Relaxed structures from a DFT study of a free-standing (01-11) film of 6 cation layers cut from hexagonal (P-3m1) La2O3; indexed on a 3.9 × 3.9 × 6.1 Å cell, 2×1 cell, with 8 H2O taken up on each face per 55 Å² cell

They can include metastable forms, forms that only their symmetry keeps from distorting, and reference structures, such as a clean host or a free molecule. Many lattices were held, and may come from another functional. Learned potentials proposed many of the starting structures, and made any amorphous part.

A film (32 H, 24 La and 52 O atoms), relaxed in r2SCAN+rVV10:
108
Lattice="7.8549 0 0 1.9637 6.9654 0 0 0 38.5" pbc="T T F"
H 4.162 0.199 6.985
O 5.416 6.665 7.407
H 5.855 5.924 7.883
O 5.398 1.636 8.156
H 5.719 2.541 8.203
H 6.07 1.04 8.692
H 1.024 1.318 8.711
H 8.036 4.499 8.779
H 9.102 6.399 8.991
H 1.224 3.323 9.109
O 8.935 4.337 9.11
O 1.49 1.865 9.354
H 3.12 5.695 9.394
O 6.297 5.27 9.527
O 6.706 0.057 9.584
H 5.579 4.634 9.644
H 3.522 3.596 9.691
La 3.6 0.709 9.884
O 3.578 6.113 10.128
O 3.92 3.147 10.447
H 5.716 2.885 11.05
H 2.345 3.058 11.363
La 7.977 1.177 11.476
La 7.9 5.142 11.467
O 5.331 0.568 11.643
O 6.486 3.123 11.591
O 1.69 3.324 12.038
O 2.477 0.455 12.1
La 3.976 4.982 12.248
H 4.907 0.93 12.444
H 3.039 0.995 12.71
O 1.92 6.072 12.673
O 6.232 5.221 13.284
O 3.976 1.798 13.845
O 7.865 1.774 13.871
H 7.516 4.944 14.232
La 5.922 2.893 14.445
La 1.989 2.882 14.567
O 3.74 4.812 14.776
O 8.089 4.731 15.024
La 1.995 6.655 14.997
La 5.871 6.683 15.096
O 5.888 0.752 15.724
O 1.978 0.788 15.766
O 5.896 3.476 16.753
O 1.97 3.416 16.906
La 3.917 4.572 17.512
La 7.87 4.579 17.569
O 1.958 6.434 17.815
O 5.911 6.437 17.762
La 5.9 1.32 17.993
La 1.964 1.316 18.08
O 3.963 2.45 18.713
O 7.83 2.451 18.719
O 3.929 5.113 19.815
O 7.867 5.105 19.855
La 5.897 6.232 20.488
La 1.97 6.251 20.538
O 1.974 1.149 20.727
O 5.88 1.107 20.811
La 3.939 2.983 21.015
La 7.859 2.969 21.005
O 1.98 4.118 21.711
O 5.892 4.112 21.702
O 5.855 6.73 22.781
O 1.996 6.825 22.848
La 5.803 0.874 23.539
O 7.797 2.866 23.55
La 2.04 0.888 23.593
O 3.99 2.776 23.806
La 1.953 4.692 24.015
La 5.882 4.691 24.025
H 8.067 2.591 24.451
O 7.868 5.749 24.612
O 3.879 5.729 24.787
H 7.663 1.32 25.56
O 1.388 1.745 25.67
O 6.69 1.4 25.768
O 3.997 0.476 25.85
La 3.86 2.653 26.404
O 6.103 4.362 26.593
O 1.652 4.501 26.569
La 7.757 6.381 27.042
La 4.102 6.571 27.044
H 5.627 4.329 27.446
H 2.185 4.556 27.393
La 7.92 2.629 27.625
O 2.374 1.858 28.134
O 5.528 1.895 28.136
O 3.788 4.435 28.141
O 7.877 0.186 28.166
O 5.859 6.357 28.822
H 2.749 2.007 29.017
H 5.154 2.043 29.012
O 8.026 4.675 29.003
H 3.837 4.324 29.095
H 1.946 6.771 29.05
H 3.972 0.247 29.261
H 7.241 5.097 29.387
H 5.322 5.364 30.003
H 8.406 3.63 30.082
O 8.583 2.715 30.504
O 3.514 2.284 30.723
O 5.035 4.716 30.724
H 3.997 3.124 30.827
H 2.574 2.492 30.883
H 7.888 2.595 31.157
H 4.947 5.252 31.515

A film (32 H, 24 La and 52 O atoms), relaxed in r2SCAN+rVV10:
108
Lattice="7.8549 0 0 1.9637 6.9654 0 0 0 38.8" pbc="T T F"
H 2.647 4.933 6.986
H 6.874 5.759 7.523
H 2.944 3.565 7.679
H 3.873 1.15 7.773
O 2.554 4.46 7.816
O 3.298 1.916 7.957
O 6.665 6.483 8.118
H 2.634 1.575 8.618
H 8.837 3.848 8.625
H 6.134 6.069 8.887
O 8.209 3.379 9.206
H 0.77 2.485 9.326
H 3.981 2.871 9.55
H 1.461 0.211 9.588
H 5.752 0.146 9.658
H 2.505 5.27 9.684
H 4.943 4.828 9.842
O 1.644 1.112 9.891
O 5.458 5.56 10.211
O 4.035 3.066 10.497
O 5.772 0.235 10.624
O 2.282 5.57 10.576
H 5.624 2.864 11.249
H 2.109 3.072 11.182
La 7.787 4.823 11.449
La 3.612 0.864 11.588
La 7.829 0.909 11.809
O 1.676 2.945 12.044
O 6.262 2.88 11.997
La 3.87 4.801 12.324
O 1.848 0.03 12.843
O 6.158 5.666 12.896
O 9.19 5.721 13.106
O 3.978 1.742 13.775
O 7.814 1.692 14.095
H 8.106 4.987 14.256
La 1.974 2.748 14.661
La 5.879 2.795 14.66
O 3.886 4.627 14.887
La 5.86 6.538 14.999
O 7.823 4.596 15.126
La 2.052 6.56 15.188
O 5.832 0.647 15.823
O 2.053 0.71 15.871
O 1.97 3.331 16.967
O 5.889 3.323 16.953
La 3.94 4.465 17.655
La 7.851 4.466 17.684
O 1.981 6.335 17.858
O 5.898 6.275 17.991
La 5.886 1.179 18.118
La 1.981 1.212 18.189
O 3.959 2.336 18.839
O 7.835 2.326 18.826
O 3.911 4.972 19.961
O 7.89 4.983 19.972
La 5.889 6.096 20.61
La 1.983 6.128 20.681
O 1.972 1.033 20.808
O 5.889 0.972 20.942
La 3.93 2.844 21.145
La 7.873 2.842 21.115
O 1.98 3.985 21.846
O 5.9 3.978 21.832
O 5.817 6.599 22.928
O 2.038 6.661 22.976
La 5.818 0.747 23.61
O 7.901 2.712 23.672
La 2.01 0.77 23.799
O 3.984 2.681 23.911
La 1.99 4.512 24.139
La 5.896 4.56 24.138
H 7.618 2.321 24.542
O 7.911 5.615 24.704
O 3.891 5.566 25.024
O 6.534 1.589 25.693
O 1.712 1.645 25.901
O 4.057 0.313 25.956
La 4.001 2.507 26.474
O 1.607 4.429 26.802
O 6.194 4.363 26.755
La 7.895 6.399 26.99
La 4.257 6.442 27.211
La 7.938 2.485 27.35
H 5.761 4.235 27.617
H 2.246 4.444 27.551
O 0.134 0.108 28.174
O 5.588 1.738 28.222
O 3.834 4.242 28.301
O 2.411 1.746 28.588
O 6.226 6.194 28.908
H 2.925 2.479 28.956
H 0.156 0.195 29.14
H 5.366 2.035 29.115
H 4.442 0.13 29.213
H 3.891 4.434 29.249
H 7.1 4.821 29.474
O 7.517 3.927 29.593
H 1.739 1.232 29.912
H 6.89 3.458 30.175
H 5.238 5.724 30.182
O 1.21 0.814 30.68
O 4.576 5.382 30.844
O 5.321 2.838 30.984
H 4 6.148 31.027
H 4.93 3.733 31.122
H 0.998 1.536 31.277
H 5.229 2.365 31.814

A film (32 H, 24 La and 52 O atoms), relaxed in r2SCAN+rVV10:
108
Lattice="7.8549 0 0 1.9637 6.9654 0 0 0 38.4" pbc="T T F"
H 5.576 2.971 7
H 4.929 1.854 7.878
O 5.545 2.642 7.902
O 3.85 0.649 7.953
H 6.194 6.745 8.129
H 8.052 4.496 8.248
O 8.12 5.456 8.358
H 3.035 0.748 8.523
H 7.095 2.558 8.773
H 8.998 5.563 8.821
H 0.737 2.063 9.203
O 7.887 2.787 9.306
H 4.325 3.12 9.407
H 5.108 5.305 9.414
H 1.389 0.02 9.5
H 5.787 0.086 9.524
O 1.758 0.915 9.641
H 2.768 4.752 9.696
O 2.291 5.502 10.084
O 3.877 3.077 10.262
O 5.458 5.529 10.281
O 5.846 0.278 10.467
H 2.134 3.043 10.951
H 5.607 2.894 11.091
La 7.77 4.822 11.233
La 3.656 0.884 11.387
La 7.866 0.971 11.609
O 1.695 2.965 11.818
O 6.189 2.886 11.874
La 3.888 4.82 12.134
O 1.884 0.05 12.625
O 6.217 5.645 12.763
O 9.248 5.747 12.823
O 3.975 1.747 13.623
O 7.821 1.712 13.87
H 8.053 4.991 14.04
La 1.983 2.758 14.467
La 5.88 2.812 14.47
O 3.889 4.643 14.697
La 5.861 6.558 14.83
O 7.874 4.615 14.933
La 2.047 6.563 14.957
O 5.855 0.66 15.626
O 2.029 0.716 15.673
O 1.979 3.333 16.771
O 5.9 3.34 16.762
La 3.941 4.475 17.456
La 7.867 4.48 17.487
O 1.981 6.333 17.67
O 5.904 6.296 17.773
La 5.897 1.192 17.923
La 1.986 1.216 17.988
O 3.962 2.342 18.639
O 7.848 2.335 18.628
O 3.921 4.985 19.76
O 7.889 4.993 19.771
La 5.896 6.111 20.411
La 1.985 6.136 20.476
O 1.978 1.032 20.625
O 5.902 0.994 20.731
La 7.871 2.848 20.912
La 3.941 2.852 20.943
O 1.983 3.988 21.636
O 5.903 3.995 21.629
O 5.853 6.612 22.726
O 2.028 6.668 22.773
La 5.836 0.764 23.442
O 7.865 2.713 23.467
La 2.021 0.77 23.57
O 3.993 2.684 23.703
La 2.003 4.516 23.929
La 5.9 4.57 23.933
H 7.683 2.337 24.36
O 7.917 5.616 24.528
O 3.908 5.581 24.776
O 6.49 1.581 25.576
O 1.666 1.678 25.639
O 4.037 0.312 25.774
La 3.995 2.507 26.265
O 1.694 4.44 26.524
O 6.188 4.363 26.581
La 7.872 6.356 26.79
La 4.227 6.444 27.012
La 7.968 2.505 27.167
H 2.276 4.433 27.307
H 5.749 4.285 27.449
O 0.073 0.083 27.933
O 2.425 1.799 28.12
O 4.006 4.25 28.136
O 5.591 1.825 28.315
H 5.114 2.575 28.703
O 6.124 6.412 28.757
H 0.132 0.274 28.876
H 4.529 0.341 28.898
H 2.776 2.023 28.986
H 3.557 4.208 28.992
O 7.85 4.54 29.093
H 7.145 5.265 29.195
H 6.738 1.764 29.578
H 8.642 4.769 29.627
H 4.847 6.579 29.876
O 7.616 1.872 30.041
H 7.684 2.832 30.152
H 1.688 0.584 30.267
O 4.031 6.68 30.444
O 2.337 4.686 30.498
H 2.953 5.474 30.522
H 2.308 4.356 31.4

A film (32 H, 24 La and 52 O atoms), relaxed in r2SCAN+rVV10:
108
Lattice="7.8549 0 0 1.9637 6.9654 0 0 0 38.1" pbc="T T F"
H 5.828 0.866 7.029
H 1.872 3.153 7.025
O 2.729 6.369 7.381
H 7.224 0.348 7.502
H 2.618 5.409 7.5
O 6.477 0.96 7.73
O 2.069 3.551 7.878
H 3.288 6.725 8.12
H 1.243 3.361 8.461
H 7.222 2.782 8.815
H 2.229 1.431 8.863
H 3.589 3.164 9.067
H 4.979 6.087 9.322
H 5.897 0.368 9.35
O 2.103 0.653 9.422
O 7.931 3.017 9.429
H 2.376 5.547 9.422
H 4.942 4.476 9.558
O 5.466 5.327 9.72
O 4.112 3.143 9.882
O 5.796 0.187 10.308
O 2.235 5.574 10.371
H 2.235 3.157 10.706
H 5.662 2.94 10.805
La 7.992 1.092 11.158
La 7.841 4.834 11.179
La 3.767 1.011 11.353
O 1.9 2.844 11.562
O 6.034 2.953 11.706
La 3.902 4.843 12.043
O 1.809 0.062 12.376
O 6.236 5.855 12.504
O 1.49 5.175 12.992
O 7.804 1.716 13.559
O 3.926 1.789 13.558
H 8.122 4.889 14.016
La 1.926 2.825 14.255
La 5.885 2.799 14.349
O 4.054 4.709 14.565
La 5.849 6.569 14.731
La 2.049 6.613 14.771
O 7.647 4.619 14.855
O 5.892 0.668 15.47
O 1.985 0.751 15.499
O 1.968 3.375 16.562
O 5.883 3.299 16.663
La 3.936 4.483 17.298
La 7.85 4.482 17.338
O 1.99 6.348 17.518
O 5.885 6.328 17.544
La 1.979 1.227 17.8
La 5.886 1.193 17.792
O 3.925 2.346 18.498
O 7.863 2.334 18.479
O 3.941 5.019 19.6
O 7.857 5.033 19.618
La 5.886 6.139 20.298
La 1.98 6.173 20.306
O 1.981 1.037 20.553
O 5.876 1.019 20.58
La 3.93 2.883 20.8
La 7.87 2.884 20.76
O 1.983 4.066 21.435
O 5.898 3.991 21.537
O 5.881 6.615 22.599
O 1.973 6.697 22.628
O 8.073 2.747 23.243
La 5.816 0.753 23.327
La 2.017 0.797 23.367
O 3.812 2.657 23.534
La 1.98 4.567 23.749
La 5.939 4.541 23.843
H 7.598 2.477 24.082
O 3.939 5.577 24.54
O 7.916 5.65 24.539
O 6.375 2.191 25.106
O 1.628 1.511 25.594
O 4.092 0.339 25.722
La 3.963 2.524 26.055
O 1.832 4.414 26.392
O 5.965 4.522 26.536
La 4.097 6.355 26.745
La 7.879 2.532 26.919
La 7.727 6.275 26.94
H 2.203 4.427 27.293
H 5.629 4.209 27.392
O 5.63 1.793 27.727
O 0.105 0.214 27.791
O 3.752 4.223 28.216
O 2.396 2.042 28.378
H 2.921 2.892 28.539
H 7.856 0.037 28.749
H 5.489 1.819 28.677
O 7.79 4.351 28.668
O 5.759 6.714 28.675
H 2.882 1.281 28.775
H 4.276 4.205 29.032
H 5.635 5.937 29.235
H 8.498 4.586 29.283
H 6.622 4.009 29.635
H 4.567 0.649 29.975
O 5.796 3.821 30.219
O 9.233 6.421 30.37
H 6.52 0.066 30.595
H 5.235 1.967 30.594
O 5.123 1.008 30.715
H 5.996 4.215 31.073
H 2.023 6.517 31.075

A film (32 H, 24 La and 52 O atoms), relaxed in r2SCAN+rVV10:
108
Lattice="7.8549 0 0 1.9637 6.9654 0 0 0 37.9" pbc="T T F"
H 6.419 3.196 7.007
H 4.369 5.18 7.416
O 5.958 3.834 7.561
O 0.514 1.038 7.784
H 3.342 6.315 7.794
H 7.464 0.758 8.008
O 3.66 5.421 8.027
H 5.292 3.32 8.108
H 0.624 1.816 8.393
H 3.366 2.697 8.628
H 6.472 5.139 8.87
H 5.242 1.476 8.951
O 5.9 0.762 9.185
O 4.166 2.717 9.167
H 7.573 3.408 9.17
H 2.087 0.552 9.291
H 9.344 5.359 9.306
H 7.352 6.857 9.26
O 8.232 2.957 9.713
O 6.459 5.594 9.727
O 2.141 0.391 10.239
O 1.717 5.601 10.209
La 4.145 4.847 10.653
H 1.885 3.106 10.834
La 7.752 0.994 11.152
La 4.146 1.189 11.384
O 2.334 3.107 11.7
O 5.761 3.052 11.687
La 7.703 4.759 11.709
O 8.015 6.948 12.32
O 5.522 5.873 12.417
O 2.986 6.103 12.528
H 3.966 6.276 12.633
O 7.92 1.777 13.444
O 3.906 1.653 13.646
H 3.838 4.903 13.742
La 5.911 2.796 14.155
La 1.956 2.773 14.255
O 7.928 4.689 14.388
La 1.86 6.588 14.614
O 3.926 4.582 14.658
La 5.97 6.531 14.681
O 1.924 0.606 15.394
O 5.915 0.724 15.423
O 1.97 3.32 16.541
O 5.904 3.381 16.507
La 3.932 4.483 17.232
La 7.867 4.482 17.216
O 1.941 6.308 17.482
O 5.912 6.342 17.456
La 1.965 1.185 17.691
La 5.902 1.231 17.722
O 3.927 2.341 18.387
O 7.87 2.345 18.387
O 3.939 4.993 19.511
O 7.85 4.989 19.512
La 1.964 6.103 20.177
La 5.9 6.149 20.209
O 1.955 0.991 20.442
O 5.923 1.026 20.419
La 3.933 2.851 20.667
La 7.853 2.852 20.683
O 1.961 3.952 21.391
O 5.896 4.014 21.358
O 1.951 6.61 22.475
O 5.941 6.728 22.506
La 1.896 0.803 23.219
O 3.94 2.753 23.242
La 6.005 0.746 23.284
O 7.794 2.645 23.511
La 5.91 4.561 23.644
La 1.955 4.538 23.743
H 4.027 2.431 24.157
O 3.96 5.681 24.253
O 7.801 5.558 24.453
H 3.903 1.056 25.265
O 4.883 1.23 25.371
O 2.345 1.461 25.483
O 7.707 0.385 25.58
La 8.019 2.575 26.191
O 5.534 4.227 26.198
O 2.103 4.283 26.213
La 3.72 6.145 26.515
La 7.97 6.339 26.746
H 5.982 4.229 27.065
La 3.722 2.486 27.245
O 6.15 1.732 27.69
O 5.726 6.942 27.659
O 1.408 1.741 28.173
O 7.489 4.378 28.188
H 0.517 0.477 28.639
H 6.377 1.974 28.594
H 5.779 6.782 28.607
H 8.148 3.926 28.73
O 3.704 4.616 28.731
O 1.969 6.572 28.714
H 2.628 5.858 28.949
H 1.396 2.196 29.03
H 4.504 4.636 29.268
H 7.245 5.52 29.507
H 2.578 4.014 29.791
O 4.207 1.912 29.87
H 8.261 6.578 29.89
H 4.526 1.019 30.104
O 7.356 6.299 30.114
O 1.914 3.5 30.339
H 3.498 2.154 30.482
H 1.453 4.137 30.893

A film (32 H, 24 La and 52 O atoms), relaxed in r2SCAN+rVV10:
108
Lattice="7.8549 0 0 1.9637 6.9654 0 0 0 38" pbc="T T F"
H 6.42 3.188 6.99
H 4.376 5.168 7.399
O 5.961 3.825 7.545
O 0.522 1.033 7.774
H 3.351 6.306 7.774
H 7.472 0.752 7.995
O 3.665 5.411 8.008
H 5.295 3.313 8.093
H 0.628 1.814 8.381
H 3.369 2.691 8.611
H 5.245 1.471 8.934
H 6.475 5.134 8.854
O 4.168 2.712 9.15
O 5.904 0.758 9.169
H 7.574 3.405 9.151
H 7.355 6.852 9.244
H 2.083 0.545 9.274
H 9.345 5.353 9.29
O 8.233 2.955 9.695
O 6.461 5.591 9.71
O 2.143 0.386 10.222
O 1.719 5.598 10.192
La 4.147 4.843 10.637
H 1.885 3.105 10.815
La 7.755 0.992 11.135
La 4.148 1.187 11.366
O 2.334 3.103 11.682
O 5.761 3.053 11.668
La 7.704 4.758 11.692
O 8.017 6.948 12.302
O 5.524 5.873 12.4
O 2.987 6.1 12.513
H 3.967 6.274 12.616
O 7.92 1.779 13.427
O 3.907 1.654 13.628
H 3.833 4.908 13.727
La 5.91 2.8 14.138
La 1.957 2.777 14.238
O 7.929 4.693 14.371
O 3.927 4.584 14.642
La 1.859 6.592 14.597
La 5.97 6.534 14.663
O 1.923 0.611 15.378
O 5.914 0.729 15.406
O 1.97 3.328 16.522
O 5.904 3.391 16.491
La 3.931 4.494 17.217
La 7.868 4.491 17.198
O 5.911 6.354 17.443
O 1.94 6.316 17.469
La 1.965 1.194 17.672
La 5.9 1.243 17.708
O 3.922 2.355 18.372
O 7.874 2.356 18.37
O 3.938 5.009 19.498
O 7.848 4.998 19.495
La 1.958 6.116 20.16
La 5.904 6.163 20.194
O 1.956 1.001 20.438
O 5.921 1.045 20.378
La 3.934 2.867 20.652
La 7.85 2.865 20.665
O 5.895 4.026 21.343
O 1.96 3.97 21.377
O 1.933 6.63 22.461
O 5.958 6.745 22.492
La 1.898 0.815 23.173
O 3.983 2.761 23.229
La 6 0.782 23.295
O 7.806 2.671 23.493
La 5.921 4.573 23.632
La 1.958 4.565 23.725
H 3.803 2.474 24.144
O 3.964 5.699 24.227
O 7.815 5.584 24.461
H 4.039 1.097 25.258
O 5.009 1.24 25.44
O 2.447 1.57 25.366
O 7.772 0.417 25.578
La 8.078 2.595 26.165
O 5.555 4.208 26.15
O 2.079 4.341 26.223
La 3.765 6.187 26.495
La 8.044 6.327 26.749
H 5.99 4.38 27.005
La 3.786 2.51 27.255
O 5.816 6.955 27.602
O 6.224 1.808 27.828
O 1.487 1.642 28.035
O 7.458 4.351 28.271
H 6.922 3.563 28.465
H 5.696 6.706 28.526
H 0.533 0.434 28.586
O 3.832 4.663 28.646
O 1.973 6.543 28.637
H 6.379 1.571 28.749
H 1.448 2.187 28.847
H 2.616 5.836 28.909
H 4.548 4.784 29.283
H 8.791 3.975 29.432
H 6.896 5.319 29.491
H 2.472 4.041 29.607
O 4.007 1.864 29.905
O 1.669 3.61 29.982
H 4.154 0.923 30.106
O 6.437 5.923 30.154
H 3.187 2.121 30.349
H 6.81 5.692 31.01
